DFT results

formula & space group & system & theory & remark & workfunction [eV] \\
\hline
WSTe & - & Nb substituting for W (6-fold site) in a sheet, 1 in 12 & r²SCAN & doubtful & 5.1 \\
HfTaSi & - & (001) film, about 7 Å thick (on the ordered crystal's own axes), with Zr for the outermost Hf & HSE & - & 3.0 \\
Ba4Mg3 & I4/mmm & (101) surface, 4.2 Å film & r²SCAN & - & 2.4 \\
Hf2TaS3Se3 & R3 & sheet, 2 layers & r²SCAN+D3(BJ) & doubtful & 5.0 \\
trigonal Cl₃V & P3̄1m & sheet, 2 layers thick & DFT-LDA & - & 6.0 \\
orthorhombic As₂Sr₃(100) slab & Immm & 11.4 Å thick & GAM & - & 3.1 \\
tetragonal Al₄Mg₅Zn₄(101) slab & I4/m & 3.8 Å thick & r²SCAN & - & 3.8 \\
orthorhombic Rh₅Sn(010) slab & Cmmm & 17.4 Å thick & HSE & - & 4.8 \\
orthorhombic La₃NiPt₂Sn₂Zn(010) slab & Amm2 & 19.4 Å thick & HSE & - & 2.6 \\
Ti2NbSb & P4/mmm & (110) surface, 7.3 Å film & r²SCAN & - & 4.2 \\
Co₂Fe₂Pd & - & (101) film, thickness t ≈ 11 Å (ordered-cell indices), Mn substitution at the outermost Co sites & DFT-LDA & - & 3.9 \\
rhombohedral Al₄Cu₃(112̄0) slab & R3m & 5.5 Å thick & r²SCAN & doubtful: the cells may differ in a second way, such as a distortion that only some of them made, so their differences needn't come from the stated change & 4.3 \\
trigonal Ir₂RuSi₂(112̄0) slab & P3̄m1 & 11.9 Å thick & OFR2 & - & 4.9 \\
rhombohedral NiRh₄(0001) slab & R3̄m & 10.7 Å thick & r²SCAN & doubtful & 5.1 \\
AuSn & - & (110) film, roughly 15 Å in thickness, outermost Au sites occupied by Ag & r²SCAN & - & 4.2 \\
tetragonal InScSr(100) slab & P4/nmm & 7.4 Å thick & DFT-LDA & - & 2.8 \\